Computed values

Compound	Symmetry	System	Method	Remark	Result
(100) Ru2CaAs2 surface	I4/mmm	6.2 Å film	WC	-	work function 4.21 eV
ZnCd2Mg2S5	Imm2	As at the S position (As(S)) (site 5 of 5), 1 in 15	HSE	doubtful: it includes the strain energy of another functional's geometry	substitution energy 3.06 eV
Sn2Mg2Sr	Cmme	Pb at the Sn position (Pb(Sn)) (4-fold site), 1 in 12	GGA-PBEsol	-	substitution energy 0.25 eV
Hf6Sn2Ge	P-62m	(10-10) surface, 19.6 Å film	HSE	doubtful: it includes the strain energy of another functional's geometry	surface energy 1.99 J/m2
Ga6P5As	P31m	-	HSE	-	formation energy -0.50 eV/atom
Ga2Cu3Y	P63/mmc	-	PET-OMAD-S (machine-learned potential)	-	shear modulus (Hill average) 35.42 GPa; Young's modulus (Hill average) 94.60 GPa; elastic constant C11 159.7 GPa; elastic constant C12 102.7 GPa; elastic constant C13 56.61 GPa; elastic constant C33 130.2 GPa
Cu3RuY4	P4/mmm	-	r²SCAN	-	formation energy -0.29 eV/atom
(100) SnNi2Pu2 surface	P4/mbm	10.6 Å film	HSE	not the ground state	work function 2.88 eV
Sc3CF3	R-3	-	HSE06+D3(BJ)	-	density of states within about 0.4 eV of the Fermi level 0.334 states/eV per atom
NiK2Cl4	I4/mmm	-	r²SCAN+rVV10	-	magnetic moment 0.29 μB/atom
Zr2In3Tl5Te8	P1	-	MACE-MPA-0 (machine-learned potential)	-	elastic Debye temperature 105.7 K
Mg5Zn4	I4/mmm	In substituting for Zn, 1 in 12	r²SCAN	-	lattice constant a 8.832 Å; lattice constant c 4.240 Å; mean distance from the doped site to its 12 nearest neighbours 2.994 Å; change in volume per atom 2.424 %
Al2TaHf3C2	P3m1	neutral C self-interstitial (C(i)), 32-atom cell, from the pure elements	optB86b-vdW	doubtful: it includes the strain energy of another functional's geometry	formation energy 0.89 eV
Zr2AuZn	P4/mmm	(110) surface, 6.6 Å film	r²SCAN	-	mean distance to the nearest neighbour 2.865 Å; distance between the film's outermost nuclei 4.293 Å; shortest distance between two atoms 2.811 Å
(100) SnCu5 surface	Cmmm	3.8 Å film	GGA-PBEsol	-	work function 4.37 eV
Ag2AuS2	I4/mmm	N at the S position (N(S)), 1 in 10	r²SCAN	-	density of states within about 0.4 eV of the Fermi level 0.253 states/eV per atom